According to r²SCAN, AcAg2Zn3 (space group No. 191) has a 3d orbital population per Zn atom (occupied states) of 10 and an occupied Zn 3d band centre relative to EF of -7.38 eV.
At the r²SCAN level, Fr2Sn(NH2)6 (space group P-3) shows a basal-plane hole effective mass of 2.1 m0 and a hole effective mass along the c axis of 44 m0.
At the r²SCAN level, NaNdO8S2 (space group No. 2) shows a Pugh's ratio B/G of 2.10, a longitudinal acoustic velocity of 5.26 km s⁻¹, a shear-wave speed cs of 2.84 km s⁻¹, an average sound velocity of 3.17 km s⁻¹, a TD of 403 K and a minimum lattice thermal conductivity of 1.1 W/(m·K).
At the r²SCAN+U level, Mn2NbV3O12 (space group Pm) shows a formation enthalpy of -2.44 eV atom⁻¹.
According to r²SCAN shifted to the HSE06 gap, ordered Rb0.875Na0.125Si (space group No. 205) has a long-wavelength refractive index of 2.52, an electronic part of the relative permittivity (εel) of 6.34, a refractive index at 589 nm of 3.03, a direct absorption edge (α = 1 μm⁻¹) of 2.34 eV, a theoretical absorption onset energy minus bandgap of 0.03 eV and a direct absorption edge (α = 10 μm⁻¹) of 2.38 eV.
At the r²SCAN+rVV10 level, Se2Ta (space group No. 12) shows a 5d orbital population per Ta atom (occupied states) of 3.9, a 4p orbital population per Se atom (occupied states) of 4.3 and an occupied Se 4p band centre relative to EF of -3.56 eV.
At the r²SCAN+rVV10 level, Ge3SbTe4Y8 (space group No. 166) shows an Y-4d N(EF) per eV per Y atom of 0.26, a Ge-4s N(EF) per eV per Ge atom of 0.001, a Ge-4p N(EF) per eV per Ge atom of 0.063, a Sb-5s N(EF) per eV per Sb atom of 0.001, a Sb-5p N(EF) per eV per Sb atom of 0.046 and a Te-5s N(EF) per eV per Te atom of 0.001.
According to r²SCAN, Nb2TaTc3 (space group No. 123) has a wavelength of the reflectance dip of 430 nm and a R_min at the reflectivity dip of 57 %.
According to r²SCAN, LaCu(SO4)2 (space group P-3m1) has a formation energy relative to the convex hull of 87 meV per atom, an energy of cohesion of 4.91 eV atom⁻¹ and a theoretical density of 4.01 g cm⁻³.
At the r²SCAN+rVV10 level, CsDyS3Zn (space group No. 63) shows a 5p orbital population per Cs atom (occupied states) of 6.0, a Cs 5p-band center vs. VBM (occupied states) of -7.51 eV, a 5d orbital population per Dy atom (occupied states) of 1.9, a 3d orbital population per Zn atom (occupied states) of 10, a Zn 3d-band center vs. VBM (occupied states) of -6.09 eV and a 3p orbital population per S atom (occupied states) of 5.0.
At the r²SCAN+rVV10 level, InGa4S7 (space group Pmn21) shows a me* along a of 2.7 m0, a conduction-band effective mass along c of 3.9 m0 and an electron effective mass along the b axis of 5.1 m0.
According to r²SCAN shifted to the HSE06 gap, O10Ru3Sr2 (space group No. 2) has a refractive index n for 589 nm light polarised at 9° to the c axis of 3.29, a refractive index at 589 nm for light polarized at 36° to b of 3.38 and a refractive index at 589 nm for light polarized at 34° to a of 3.62.